Calculated properties

Within WC, AlAsPSb (space group #8) is found to have a density of states within about 0.4 eV of the Fermi energy of 0.185 states/eV per atom.
Within r2SCAN, Cu2S3SiTeZn (space group #9) (remark: doubtful: it includes the strain energy of another functional's geometry) is found to have a ΔE relative to the Cm ordered structure (50% unlike pairs) of 23.53 meV per atom.
Cd2SSe3Sn (space group #8) (+3.6% uniaxial strain along [001]) was studied in r2SCAN, where its CBM effective mass equals 0.19 mₑ.
F2SeTh (space group #59) was studied in PBEsol, where its volume equals 17 Å³/atom.
Ag3Al5IrRu (space group #8) was studied in SevenNet-0 (machine-learned potential) (remark: without LO-TO splitting), where its highest phonon wavenumber at q = 0 (without LO–TO splitting) equals 352 cm-1.
Within r2SCAN, Bi2O8SbTa (space group #13) is found to have an average distance from the Sb site to its 4 nearest neighbors of 1.884 Å.
Within TM, Hf5Se4 (space group #87) is found to have a density of states within about 0.2 eV of the Fermi energy of 0.435 states/eV per atom.
Within PBEsol, Co2PdPt (space group #129) (remark: doubtful) is found to have a magnetocrystalline anisotropy energy (MAE, easy axis positive) of -0.177 meV per atom and an E_MCA/V (easy axis positive) of -2.228 MJ/m³.
CoFe3 (space group #71) (+1.5% biaxial strain in the (010) plane) was studied in PBEsol, where its volume equals 11 Å³/atom.
SrPb4Se4S (space group Immm) (-1% biaxial strain in the (100) plane) was studied in HSE06, where its distance from Se to its farthest first-shell neighbor equals 3.094 Å and its strain perpendicular to the (100) plane equals 0.755 %.
Within HSE06, Rb2CuAgHfTe4 (space group C222) (at 2 GPa) is found to have a theoretical direct band gap of 2.337 eV.
Co4GeSc5 (space group #123) was studied in PBEsol, where its volume equals 15 Å³/atom.
Within EAM (force field), Co3PdPt2 (space group #156) is found to have a bulk elastic modulus of 211 GPa.
Within rVV10, C9H9ClO3 (space group P21) (at 2 GPa) (remark: doubtful: two programs disagree under rVV10) is found to have a harmonic mean of the directional hole effective masses of 2.087 mₑ.
Nb2Te9 (space group C2/c) was studied in r2SCAN+D3(BJ), where its theoretical band gap Eg equals 0.5 eV.
Within vdW-DF3-opt2, PbZrO3 (space group P21/m) is found to have a theoretical band gap Eg of 2.9 eV.
CoRu2Sb (space group #225) (+1% biaxial strain in the (111) plane) was studied in rVV10, where its density of states within about 0.2 eV of the Fermi energy equals 1.081 states/eV per atom, its average Fermi velocity equals 2.111 10⁵ m/s, its spin polarization around the Fermi energy equals -21.79 %, its largest atomic spin magnetic moment equals 1.793 Bohr magnetons, its magnetocrystalline anisotropy energy (MAE, easy axis positive) equals -0.025 meV per atom and its E_MCA/V (easy axis positive) equals -0.267 MJ/m³.
Fe2NbZr3 (space group #123) was studied in HSE06, where its C33 equals 209.3 GPa, its C44 equals 92.74 GPa, its VRH Poisson's ratio equals 0.269, its longitudinal sound velocity vl (polycrystalline) equals 5.783 km s⁻¹, its isotropic aggregate VS equals 3.252 km s⁻¹ and its θD from the mean sound velocity equals 416.1 K.
Within PET-OMAD-S (machine-learned potential), Al5AsIn2P6 (space group #160) is found to have a heat of formation of -0.4 eV atom⁻¹.
Ge2LaRu2Sr (space group #99) was studied in r2SCAN+SOC, where its volume equals 23 Å³/atom.
Within PET-OMat-S (machine-learned potential), H6Rb3Re (space group #225) is found to have a volume of 18 Å³/atom.
Within r2SCAN, Au2CuPd5 (space group #139) (+0.75% uniaxial strain along [100]) is found to have a volume of 15 Å³/atom.
Within MACE-MPA-0 (machine-learned potential), CoGeU (space group #194) is found to have a heat of formation of -0.3 eV atom⁻¹.
Within r2SCAN, BaF2 (space group P63/mmc) (at 4 GPa) is found to have a harmonic mean of the directional hole effective masses of 2.232 mₑ and a median optical transition energy E_med of 13.80 eV.